- Ru (0001), bare, reaction RuO4 → RuO4* (between the inhibitors) at a full inhibitor layer of butanoic acid (bound by nPrCOOH → C4H7O2* + ½ H2; 6.3 per nm²), less one molecule per cell,, A = 1.57 nm² per cell: optB88-vdW//r2SCAN+rVV10 (remark: not checked against measurements; the adsorbed precursor is ionized, so this holds only at about one per cell; the inhibitors move aside, over an unknown barrier; the top may be a constrained point on the way into the layer) activation energy from the adsorbed state 0.79 eV
- amorphous HfO2 with 6.7 OH per nm², reaction O-H* + Y(MeCp)3 → O-Y(MeCp)2* + MeCpH (Y(MeCp)3 = tris(methylcyclopentadienyl)yttrium), 1.19 nm² cell: rev-vdW-DF2//r2SCAN+rVV10 (remark: r2SCAN+rVV10 missed its lab check on barriers; a lower path may exist; one patch of a glass that a learned potential made) energy of the transition state with respect to the separated reactants -0.82 eV
- clean (100) surface of TiN, HfCl4 adsorbed on a full inhibitor layer of bis(dimethylamino)dimethylsilane (bound by SiMe2(NMe2)2 → SiC4H12N* + C2H6N*; 1.1 per nm²), less one molecule per cell,, A = 1.78 nm² per cell: rev-vdW-DF2//r2SCAN+rVV10 (remark: not checked against measurements) adsorption energy of the intact molecule, negative when bound -3.28 eV
- a-Al₂O₃ with a surface OH coverage of 7.2 per nm², reaction O-[C8H11O2Si]* + MoCl5 → O-MoCl4* + [C8H11O2Si]Cl at a full inhibitor layer of trimethoxy(phenyl)silane (bound by SiPh(OMe)3 + H* → SiC8H11O2* + CH4O; 1.8 per nm²), A = 1.11 nm² per cell: r2SCAN+rVV10 (remark: an unconfirmed saddle; one patch of a glass that a learned potential made; the slab has a lower form) Bader charge on the reacting O atom in the transition state -1.01 e, Bader charge on the reacting Si atom in the transition state 3.12 e, Bader charge on the reacting Mo atom in the transition state 2.21 e, Bader charge on the reacting Cl atom in the transition state -0.74 e
- bare Mo(110), reaction [C8H18O3P]* + Mo(CO)6 → [C8H18O3P]Mo(CO)5* + CO at a full inhibitor layer of octylphosphonic acid (bound by OctPO3H2 → PC8H18O3* + ½ H2; 5.9 per nm²), less one molecule per cell,, 1.54 nm² cell, gas at 10 Pa: transition-state theory on r2SCAN+rVV10 (remark: not checked against measurements; from a constrained structure, not a true saddle; the reference layer relaxed to a lower form; with estimated vibrations) log₁₀ of the Arrhenius prefactor for the surface reaction starting from the adsorbed state, in s⁻¹, at 250 °C 9.0, log10(k/s⁻¹) from the adsorbed state at 250 °C -45.1
- Co (0001), bare, reaction Mo(cht)(CO)3 → Mo(cht)(CO)2* + CO* (Mo(cht)(CO)3 = tricarbonyl(cycloheptatriene)molybdenum), A = 0.84 nm² per cell: optB88-vdW//r2SCAN+rVV10 (remark: not checked against measurements) ΔE_rxn (separated reactants → adsorbed products, surface annealed) -3.20 eV
- a-WO₃ with 4.1 OH/nm² (W native oxide model), reaction MoCl5 → MoCl4* + Cl* at a full inhibitor layer of ethanol (bound by EtOH + OH* → C2H5O* + H2O; 3.4 per nm²), less one molecule per cell,, in-plane cell area 1.46 nm², pressure of the gas 10 Pa: transition-state theory on HSE06-D3(BJ)//r2SCAN+rVV10 (remark: not checked against measurements; a lower path may exist; one patch of a glass that a learned potential made; the product can fall back, so it assumes a further step that takes 1 s; the top may be a constrained point on the way into the layer; with estimated vibrations) log10 of the net turnover frequency in s⁻¹ at 250 °C, neglecting competing reactions -1.4, log10 of the net turnover frequency in s⁻¹ at 400 °C, neglecting competing reactions -4.1, log10 of the net turnover frequency in s⁻¹ at 550 °C, neglecting competing reactions -5.8
- Rh (111), bare, reaction HfCl4 → HfCl4* (between the inhibitors) at a full inhibitor layer of (dimethylamino)trimethylsilane (bound by SiMe3(NMe2) → SiC5H14N* + ½ H2; 2.0 per nm²), in-plane cell area 0.99 nm², pressure of the gas 10 Pa: transition-state theory on optB88-vdW//r2SCAN+rVV10 (remark: not checked against measurements; from a constrained structure, not a true saddle; its electronic state is in doubt; r2SCAN+rVV10's magnetism here may be an artefact; the inhibitors move aside, over an unknown barrier; the top may be a constrained point on the way into the layer; with estimated vibrations) Arrhenius activation energy for reaction from the adsorbed state (250 °C) 0.79 eV, log10(k/s⁻¹) from the adsorbed state at 250 °C 4.9, common logarithm of the rate coefficient for the reverse process (per second) at 250 °C -0.2, log10 of the fraction of impinging molecules that react at 250 °C -4.6
- a-SiO₂ with a surface OH coverage of 4.1 per nm², reaction O-H* + Cu(dmap)2 → O-Cu(dmap)* + Hdmap (Cu(dmap)2 = bis(1-dimethylamino-2-propoxo)copper) at a full inhibitor layer of (dimethylamino)trimethylsilane (bound by SiMe3(NMe2) + H* → SiC3H9* + C2H7N; 2.8 per nm²), in-plane cell area 1.45 nm², pressure of the gas 10 Pa: transition-state theory on HSE06-D3(BJ)//r2SCAN+rVV10 (remark: not checked against measurements; one patch of a glass that a learned potential made; the slab has a lower form; with estimated vibrations) common logarithm of the rate coefficient for the reverse process (per second) at 250 °C 8.0, log10 of the fraction of impinging molecules that react at 250 °C -22.2
- (0001)-oriented wurtzite ZnO with a hydroxyl-terminated surface carrying 5.6 bridged OH groups/nm², HfCl4 adsorbed on a full inhibitor layer of aniline (bound by aniline + OH* → C6H6N* + H2O; 4.9 per nm²), A = 1.44 nm² per cell: r2SCAN+rVV10 (remark: the polar slab has an unscreened field) nearest-neighbor distance from the molecule's Cl to inhibitor H 2.89 angstrom, precursor Hf height above the top non-hydrogen atom of the undisturbed layer 2.6 angstrom, sum of the Bader net atomic charges over the adsorbed molecule -0.01 e
- β-Si₃N₄(0001) surface terminated with 6.0 Si-H and 6.0 NH groups per nm², reaction Si-H* + MoF6 → Si-F* + MoHF5, A = 1.50 nm² per cell: optB88-vdW//r2SCAN+rVV10 (remark: not checked against measurements) ΔE_r for forming the adsorbed products from the non-interacting reactants -0.67 eV, reaction energy including product desorption, relative to the separated reactants -0.19 eV, energy required to desorb the gaseous product 0.48 eV
- AlN(0001), with NH2 on three in four of the top Al atoms and NH3 on the rest, carrying the product of RuCpEt(CO)2 → Ru(C5H5)Et(CO)* + CO, reaction Ru(C5H5)Et(CO)* + H2 → Ru(C5H5)Et(CO)(H2) (which leaves the surface, with the co-reactant's H-H bond parted), A = 1.00 nm² per cell: r2SCAN+rVV10 (remark: not checked against measurements; the polar slab has an unscreened field; the precursor's own reaction is doubtful) activation energy from the adsorbed state 0.68 eV, energy of the transition state with respect to the separated reactants 0.59 eV, ΔE_r for forming the adsorbed products from the non-interacting reactants -0.46 eV, reaction energy including product desorption, relative to the separated reactants 0.10 eV, energy required to desorb the gaseous product 0.56 eV
- OH-terminated wz-CoO(0001), 5.7 bridge-bonded OH per nm², a model for cobalt's native oxide, reaction Ru(EtCp)2 → C14H17Ru* + H* (by C-H scission, and then H2O leaves to the gas; Ru(EtCp)2 = bis(ethylcyclopentadienyl)ruthenium) at a full inhibitor layer of (dimethylamino)trimethylsilane (bound by SiMe3(NMe2) + H* → SiC3H9* + C2H7N; 2.8 per nm²), in-plane cell area 1.40 nm², pressure of the gas 10 Pa: transition-state theory on HSE06-D3(BJ)//r2SCAN+rVV10 (remark: not checked against measurements; from a constrained structure, not a true saddle; the highest top is that of the by-product's leaving; the true top may be higher; with estimated vibrations) log10 of the net turnover frequency in s⁻¹ at 150 °C, neglecting competing reactions -29.7, log10 of the net turnover frequency in s⁻¹ at 250 °C, neglecting competing reactions -24.3, log10 of the net turnover frequency in s⁻¹ at 350 °C, neglecting competing reactions -20.6
- hydroxylated monoclinic ZrO2(-111), with 4.5 bridging OH per nm², reaction Ru(acac)2(CO)2 → RuC12H14O6* (in which its C bonds to the surface's O; Ru(acac)2(CO)2 = bis(acetylacetonato)dicarbonylruthenium), 1.33 nm² cell, gas at 10 Pa: transition-state theory on rev-vdW-DF2//r2SCAN+rVV10 (remark: this method missed its lab check on sticking probabilities; crowded by its periodic images; includes a rearrangement of the surface; the adsorbed molecule has a nearly broken bond; the saddle may be that of another motion; with estimated vibrations) log10(k/s⁻¹) from the adsorbed state at 250 °C -12.0
- bare W(110), reaction Hf(NMe2)4 → Hf(NMe2)3* + NMe2* (Hf(NMe2)4 = tetrakis(dimethylamido)hafnium) at a full inhibitor layer of phenol (bound by phenol → C6H5O* + ½ H2; 2.7 per nm²), 1.48 nm² cell, gas at 10 Pa: transition-state theory on r2SCAN+rVV10 (remark: not checked against measurements; the product can fall back, so it assumes a further step that takes 1 s; with estimated vibrations) log10 of the net turnover frequency in s⁻¹ at 150 °C, neglecting competing reactions -10.2, log10 of the net turnover frequency in s⁻¹ at 250 °C, neglecting competing reactions -11.9, log10 of the net turnover frequency in s⁻¹ at 350 °C, neglecting competing reactions -13.1
- Si₀.₅Ge₀.₅(100) surface with each dimer's Si bearing OH and its Ge bearing H, on alternate sides of the dimer row, reaction O-H* + Ru(EtCp)2 → O-Ru(EtCp)* + EtCpH (Ru(EtCp)2 = bis(ethylcyclopentadienyl)ruthenium) at a full inhibitor layer of (dimethylamino)trimethylsilane (bound by SiMe3(NMe2) + H* → SiC3H9* + C2H7N; 3.3 per nm²), less one molecule per cell,, in-plane cell area 1.22 nm², pressure of the gas 10 Pa: transition-state theory on rev-vdW-DF2//r2SCAN+rVV10 (remark: not checked against measurements; one random arrangement of the alloy; with estimated vibrations) Arrhenius activation energy for reaction from the adsorbed state (250 °C) 2.20 eV, log10(k/s⁻¹) from the adsorbed state at 250 °C -8.8, common logarithm of the rate coefficient for the reverse process (per second) at 250 °C 12.8, log10 of the fraction of impinging molecules that react at 250 °C -20.0
- clean (001) surface of C54-type TiSi₂, reaction MoCl5 → MoCl4* + Cl* at a full inhibitor layer of bis(dimethylamino)dimethylsilane (bound by SiMe2(NMe2)2 → SiC4H12N* + C2H6N*; 1.3 per nm²), less one molecule per cell,, in-plane cell area 1.57 nm², pressure of the gas 10 Pa: transition-state theory on r2SCAN+rVV10 (remark: not checked against measurements; its electronic state is in doubt; the slab has a lower form; with estimated vibrations) Arrhenius activation energy for reaction from the adsorbed state (400 °C) 0.16 eV, log₁₀ of the Arrhenius prefactor for the surface reaction starting from the adsorbed state, in s⁻¹, at 400 °C 13.2, log10(k/s⁻¹) from the adsorbed state at 400 °C 12.0, common logarithm of the rate coefficient for the reverse process (per second) at 400 °C 9.4, log10 of the gross forward rate per site in s⁻¹ at 400 °C, not corrected for the reverse reaction 4.1
- amorphous Ta₂O₅ at 4.7 OH·nm⁻² bearing the O-Mo(PhEt)(PhEt·H)* species left when Mo(PhEt)2 reacts with O-H* and the H goes onto one ethylbenzene ring, reaction Mo(PhEt)(PhEt·H)* + H2 → MoH(PhEt)(PhEt·H)* + H* (with that H on an atom that held the fragment), in-plane cell area 1.27 nm², pressure of the gas 10 Pa: transition-state theory on HSE06-D3(BJ)//r2SCAN+rVV10 (remark: not checked against measurements; a higher saddle may lie on the way; a lower path may exist; includes a rearrangement of the surface; its electronic state is in doubt; one patch of a glass that a learned potential made; the adsorbed and transition states count from slightly different forms of the surface; the precursor's own reaction is doubtful; the reference surface isn't in its lowest form; the slab has a lower form; the surface rearranged as it relaxed; with estimated vibrations) log10(k/s⁻¹) from the adsorbed state at 250 °C 2.0
- Ge(100)-(2×1), with one H on each dimer atom, reaction Ge-H* + RuO4 → Ge-(RuO4·H)*, 1.28 nm² cell: rev-vdW-DF2//r2SCAN+rVV10 (remark: r2SCAN+rVV10 missed its lab check on barriers; a lower path may exist; the path was followed in a higher electronic state) energy of the transition state with respect to the separated reactants -0.38 eV
- hydroxylated hexagonal La₂O₃(0001) (10.0 OH/nm²), reaction [C6H6N]* + MoCl5 → Cl* + [C6H6N]MoCl4 at a full inhibitor layer of aniline (bound by aniline + OH* → C6H6N* + H2O; 3.3 per nm²), less one molecule per cell,, A = 1.20 nm² per cell: optB88-vdW//r2SCAN+rVV10 (remark: not checked against measurements; in the adsorbed product the ligand only bridges to the surface; the slab has a lower form; the surface has many forms, and lower ones may exist) ΔE_r for forming the adsorbed products from the non-interacting reactants -1.98 eV
- Cu (110), bare, reaction RuO4 → RuO3* + O*, in-plane cell area 1.08 nm², pressure of the gas 10 Pa: transition-state theory on optB88-vdW//r2SCAN+rVV10 (remark: r2SCAN+rVV10 missed its lab check on sticking probabilities) Arrhenius activation energy for reaction from the adsorbed state (250 °C) 0.45 eV, log10(k/s⁻¹) from the adsorbed state at 250 °C 8.5, common logarithm of the rate coefficient for the reverse process (per second) at 250 °C 5.8, log10 of the gross forward rate per site in s⁻¹ at 250 °C, not corrected for the reverse reaction 4.3
- amorphous MoO₃, OH coverage 4.1 nm⁻² (native MoOx model), reaction Hf(NMe2)4 → Hf(NMe2)3* + NMe2* (Hf(NMe2)4 = tetrakis(dimethylamido)hafnium) at a full inhibitor layer of 3-hexyne (bound by hexyne + H* → C6H11*; 2.7 per nm²), in-plane cell area 1.46 nm², pressure of the gas 10 Pa: transition-state theory on r2SCAN+rVV10 (remark: not checked against measurements; from a constrained structure, not a true saddle; one patch of a glass that a learned potential made; the constraint may raise the top; with estimated vibrations) log₁₀ of the Arrhenius prefactor for the surface reaction starting from the adsorbed state, in s⁻¹, at 250 °C 9.9
- Co native-oxide model wurtzite CoO(0001) (5.7 bridging OH/nm²) vs. a-SiO₂ (4.1 OH/nm²), initial uptake of bis(tert-butylimido)bis(dimethylamido)molybdenum with no inhibitor, 10 Pa precursor partial pressure: transition-state theory on r2SCAN+rVV10 (no better than guessing on published processes) (remark: this method missed its lab check on sticking probabilities; first steps on ideal surfaces, not a film's selectivity; one patch of a glass that a learned potential made; the slab has a lower form; this approach missed its lab check on selectivity; uptake on SiO2 may be too high) decades of uptake selectivity, oxidised Co over SiO₂, at 150 °C 0.0, decades of uptake selectivity, oxidised Co over SiO₂, at 250 °C 0.0, decades of uptake selectivity, oxidised Co over SiO₂, at 350 °C 0.0
- distorted cubic TaN(100), bare, reaction SiMe3(NMe2) → C5H14NSi* + H* (by C-H scission, on the surface's metal atoms; SiMe3(NMe2) = (dimethylamino)trimethylsilane), A = 1.54 nm² per cell: optB88-vdW//r2SCAN+rVV10 (remark: not checked against measurements; a structure isn't fully relaxed; its electronic state is in doubt; the ideal slab's distortion is peculiar to this cell) ΔE_r for forming the adsorbed products from the non-interacting reactants -2.39 eV